Computed values

| crystal | symmetry | case | functional | remark | result |
|---|---|---|---|---|---|
| N + Ta system (two neutral atoms in free space) | - | lowest electronic state found, classical scattering by the repulsive part of the potential, by centre-of-mass energy | scalar-relativistic PBE0 | not checked against measurements | momentum-transfer cross section at 100 eV 2.63 Å²; momentum-transfer cross section at 300 eV 1.65 Å²; momentum-transfer cross section at 1000 eV 0.849 Å²; momentum-transfer cross section at 3000 eV 0.406 Å² |
| gas-phase dissociation Si(allyl)F3 → SiF3 + allyl | - | - | ωB97M-V//ωB97X-D3(BJ) | not checked against measurements | bond dissociation energy (BDE) at 0 K 3.67 eV |
| monoclinic (P21/c) ZrO2 with La on 6.25% of the cation sites, Ti on 3.12% of the cation sites and compensating vacancies on 1.56% of the O sites | - | stress-free, one quasi-random Zr29La2TiO63 cell | r2SCAN+rVV10 | - | effective coordination number around La 6.7; mean bond length around La 2.375 Å; effective coordination number around Zr 6.6; mean bond length around Zr 2.142 Å; effective coordination number around Ti 5.2; mean bond length around Ti 1.963 Å |
| C2H6 on Pt(111) | - | - | rev-vdW-DF2 | - | r_max(C–H), adsorbate-internal bonds 1.11 Å; r(C–C) within the adsorbate 1.52 Å |
| amorphous Ga-Zn oxide (Ga:Zn = 1:1) | - | Ga atom (neighbours O at 1.83, 1.86, 1.88 and 1.92 Å; nearest metal Ga at 2.75 Å; 1.89 Å from the defect) at an O vacancy (charge +1; the missing O was bonded to 2 Ga and 1 Zn; nearest metals Ga at 1.7 Å, Ga at 1.9 Å, Zn at 2.6 Å, Zn at 2.8 Å and Ga at 3.3 Å) | LAK on r2SCAN geometries | not checked against measurements; a learned potential made the glass; it may ionize in a larger cell; the isotropic part lacks core polarization; this form is never the stable one in HSE06 | ⁶⁹Ga isotropic hyperfine coupling constant 201 MHz; principal value of A(⁶⁹Ga) with the smallest magnitude 192 MHz; ⁶⁹Ga hyperfine principal value (intermediate in magnitude) 192 MHz; principal ⁶⁹Ga hyperfine coupling constant of largest magnitude 219 MHz |
| SiF2N(CH3)2* decomposition to N(CH3)2* + SiF2* on an Ni-terminated δ-Ni2Si(100) slab with axes labelled so that b < a < c | - | - | rev-vdW-DF2 | not checked against measurements | energy of reaction with all species adsorbed separately 0.60 eV |
| gas-phase ion-pair formation e⁻ + Mn(MeCp)(CO) → Mn(MeCp)⁻ + CO⁺ + e⁻ | - | - | ωB97M-V//ωB97X-D3(BJ) | not checked against measurements | thermodynamic threshold (T = 0 K) 14.13 eV |
| gas-phase reaction TeHI → Te + HI | - | - | ωB97M(2)//PBE0-D3(BJ) | not checked against measurements; the products need a change of spin | ΔH‡ (298 K), one step 171.0 kJ/mol |
| ZnO (P63mc) with B on 6.25% of the Zn sites (2.6×10²¹ cm⁻³) | - | periodic array of neutral dopants, at the undoped r2SCAN lattice, no spin-orbit coupling | HSE06 on r2SCAN geometries | not checked against measurements; the mass is rough, as the band is strongly mixed | zone-folding-corrected Fermi velocity ratio vF(doped)/vF(undoped band) 0.87 |
| bcc V(110) / bcc Mo(110) junction | - | listed from the bottom up, strained by up to 2.8%, close-packed rows parallel | PBEsol + Landauer transport | the same calculation in r2SCAN missed its lab check; an idealized interface | Sharvin-corrected specific resistance 0.538 fΩ m²; mean electron reflectance for upward incidence from the lower V 58.6 %; mean probability of electron backscattering into the upper Mo for incidence from that side 33.0 %; Landauer conductance per unit cross-sectional area 0.8502 ×10¹⁵ S/m² |
| O adatom on Ta(110) | - | - | transition-state theory on PBEsol with r2SCAN+rVV10's prefactor | the same calculation in r2SCAN+rVV10 missed its lab check on barriers | single-path hopping rate in the most favourable direction at 25 °C 3800 s⁻¹; single-path hopping rate in the most favourable direction at 100 °C 280000 s⁻¹; single-path hopping rate in the most favourable direction at 250 °C 3.7e+07 s⁻¹; single-path hopping rate in the most favourable direction at 400 °C 5.6e+08 s⁻¹ |
| single interstitial Al atom in a-WO3 | - | charge +3, mean over cells' lowest sites | DFT-r2SCAN | a learned potential made the glass | Bader charge of Al 2.61 e; net spin moment 0 Bohr magnetons |
| hexagonal lanthanum oxide | - | O-site H, on the 1a site with 6 La + 6 O neighbours at a mean 2.94 Å | DD-RSH-CAM | a lower state may be missing; a further charge may be stable; this method missed its lab check | maximum stable charge state, q_max 1 e |
| Ru(0001), with a full layer of H in fcc hollows | - | C atom (in C2H2F3O2; bonded to 3 F and C) of reacted CF3COOH (turned into C2H2F3O2 (with H from the slab, on Ru)), coverage 0.99 per nm² | RPBE ΔSCF on r2SCAN+rVV10 geometries | not checked against measurements; other products may be lower | ΔBE(C 1s) vs. C bonded to 3 F and C in CF3COOH(g) after adding Φ of the adsorbate-free surface -2.15 eV |
| an interstitial O2 molecule in amorphous In-Ga oxide (In:Ga = 3:1) | - | at a site beside a void where it rests at charge 0 as a triplet O2 molecule, with O bonded to In at 2.64 Å, and O bonded to no metal | DFT-r2SCAN | a learned potential made the glass; not checked against measurements, and a related check on crystals missed; one site in one model | effective U of the defect 0.18 eV |
| Sc-doped wurtzite AlN with Sc on 16.7% of cation sites, filling adjacent (0001) planes one after another | - | stress-free, Al40Sc8N48 cell, single domain | DFT (LDA) | - | piezo coefficient d33 8.6 pm/V; piezo coefficient d31 -3.5 pm/V; piezo coefficient d15 -4.3 pm/V; d33,f piezo coefficient of a clamped thin film (c-axis direction) 5.65 pm/V |
| diamond cubic Si | Fd-3m | interstitial C | DFT-r2SCAN | the spin is unsure; a lower state may be missing | number of singly occupied orbitals in the +1 charge state 1; number of singly occupied orbitals in the 0 charge state 0.0; number of singly occupied orbitals in the -1 charge state 1; on-site magnetic moment of C in the +1 charge state, integrated over the PAW sphere 0.33 Bohr magnetons; on-site magnetic moment of C in the -1 charge state, integrated over the PAW sphere 0.02 Bohr magnetons |
| the gas-phase ion-pair formation e⁻ + SnHEt → SnEt⁺ + H⁻ + e⁻ | - | - | B2GP-PLYP-D3(BJ)//ωB97X-D3(BJ) | not checked against measurements | thermodynamic threshold (T = 0 K) 8.66 eV |
| BC adsorbed on Si-terminated tetragonal WSi2(112) | - | - | r2SCAN+rVV10//rev-vdW-DF2 | the same calculation in rev-vdW-DF2 missed its lab check | formation energy E_f with respect to gaseous BH3, CH4 and H2 0.95 eV |
| rock-salt AlN co-doped with 8.33 at.% Zn and 4.17 at.% V (cation basis) | - | stress-free, one quasi-random Al42Zn4V2N48 cell | HSE06 on r2SCAN+rVV10 geometries | this method missed its lab check | calculated Eg (counting any defect levels) 1.3 eV |
| Ti (titanium) | P63/mmc, #194 | randomly distributed N interstitials, 6.2 per 100 lattice sites | LDA on PBEsol geometries | - | g(EF), electronic density of states per atom at the Fermi level 0.83 states/(eV atom) |
| a bilayer of α-In2Se3 (fourfold side down) on α-In2Se3 (fourfold side up) in AcBbA BcCaB stacking | - | at -1% biaxial strain, sites lettered from the bottom, anions in capitals | optB86b-vdW | not checked against measurements; a layer's own planes slip at some shifts, so it may keep its form only by symmetry | VBM energy with the top-side vacuum level set to zero -6.375 eV; CBM energy referenced to the top-surface vacuum level -5.878 eV |
| amorphous indium-gallium oxide (1:2 In:Ga) | - | Ga atom (bonded to 4 O; to 5 O without the defect; 3.83 Å from the defect) at interstitial H (charge -1; as a hydroxyl; nearest metals Ga at 2.5 Å, In at 2.6 Å, Ga at 2.7 Å, In at 2.7 Å and In at 3.5 Å) | DFT-r2SCAN | not checked against measurements; a learned potential made the glass; metals trap two of the electrons, and in HSE06 such forms are almost never as stable as charge +1; includes a lasting rearrangement of the glass; without the cell's charged background, about 0.2 eV higher per unit of positive charge; with the core hole its sign may differ | Ga 1s XPS binding energy shift (initial-state approximation) referenced to the mean of all Ga sites in the defect-free film -0.03 eV; defect-induced initial-state shift in the Ga 1s binding energy of the same atom -0.14 eV |
| rutile tin dioxide | - | missing Sn atom, charge -3, spin 1/2, about C1 symmetry, nucleus: Sn with 6 O at 1.96 to 2.11 Å, 3.84 Å from the atom with the most spin | DD-PBE0 on HSE06 geometries | - | site spin magnetisation (Voronoi-cell integration) 0.000 electrons |
| dehydrated amorphous SiO2 with strained, exposed Si sites and 1.4 free OH/nm² | - | surface Si atom (bonded to H and 3 O; 1.4 Å below the adsorbate-free surface's top heavy atom) beside reacted SiHMe3 (split into C3H9Si (on O) and H (on Si)), coverage 0.69 per nm² | r2SCAN ΔSCF on r2SCAN+rVV10 geometries | its lab check passed, but had no case like this; one small patch, and a learned potential made the glass; the surface is metastable, as it has a lower form; other products may be lower | Si 2p3/2 XPS binding energy referred to the vacuum level of the surface before adsorption and calibrated to a single measured peak 108.54 eV; ΔEB(Si 2p3/2) relative to the substrate line -0.27 eV; Si 2p3/2 CLS in the initial-state approximation, relative to the substrate peak -0.33 eV; relaxation contribution to the Si 2p3/2 chemical shift with respect to the substrate peak 0.06 eV |
| pristine RuAl (110) facet | - | N atom (in C2H6N; bonded to 2 C, and to Al and Ru of the surface) of reacted Sn(NMe2)4 (split into C6H18N3Sn (on Al and Ru) and C2H6N (on Al and Ru)), coverage 1.00 per nm² | r2SCAN ΔSCF on r2SCAN+rVV10 geometries | its lab check passed, but had no case like this; other products may be lower | N 1s core-level binding energy (CLBE, Fermi-level reference, aligned to one measured peak) 398.18 eV |
| HfCp(NMe2)3 adsorbed on bare W(110) | - | coverage 0.88 per nm², intact | r2SCAN+rVV10 | - | substrate deformation energy E_def,sub 0.57 eV; adsorbate deformation energy 2.15 eV; interaction energy of the deformed adsorbate and surface -6.24 eV; nonlocal correlation contribution to the adsorption energy (dispersion) -1.50 eV |
| SiC | F-43m | S on C's site at the coherent twin boundary on (111), a rotation twin, charge 0 | DFT-r2SCAN | the charge may not stay on the guest | QTAIM charge of S in the site adjacent to the fault plane -1.65 e; d_min(S–X) at the site nearest the fault plane, X = any neighboring atom 2.195 Å; net atomic charge of S from Bader analysis, far from the fault -1.68 e; shortest bond length of S in the bulk-like region away from the fault 2.189 Å; relaxation volume Ω_rel in the bulk-like region distant from the fault 9.2 Å³ |
| amorphous phase of InGaZnO4 (3 K/ps quench) | - | O atom (neighbours Ga at 1.81 Å (which has 4 O), Ga at 1.89 Å (4 O), In at 2.15 Å (6 O)), defect-free, quenched sample 5 | HSE06 ΔSCF on r2SCAN geometries | not checked against measurements; a learned potential made the glass | O 1s core-level binding energy shift relative to the O average in the defect-free film 0.40 eV |
| hydrogenated amorphous carbon (a-C:H, 36 at.% H, C96H54 cell) | - | one CO2 molecule, at one cell's bottleneck, in a ring of 21 C atoms, centred 1.52 Å from the nearest atom of the undisturbed glass, closest contact O to H 1.83 Å, at the transition state | r2SCAN+rVV10 | the glass is a bond-switching model; for the intact gas, which may also react with the glass | q_Bader(molecule) -0.08 e; maximum intramolecular bond length d_max 1.167 Å; Δr_max of the host atoms 0.68 Å; strain energy E_strain of the host glass 0.69 eV |
| H-terminated Si(001)-(2×1) except at the reaction site | - | reaction Ge2H6(g) → GeH3* + GeH3* (dissociative adsorption; GeH3 goes to the Si atom and GeH3 to the P atom) at the two atoms of one dimer (bare Si and bare P), 2.36 nm² cell | HSE06-D3(BJ)//r2SCAN+rVV10 | r2SCAN+rVV10 missed its lab check on barriers; its electronic state is in doubt | reverse reaction barrier 1.14 eV |
| gaseous BiBr3 | - | name: bismuth tribromide | PBE0-D3(BJ)//ωB97X-D3(BJ) | not checked against measurements | vertical IP 9.85 eV; AIE 9.58 eV; vertical EA 1.64 eV; adiabatic EA 2.44 eV; negative-ion vertical detachment energy 3.73 eV |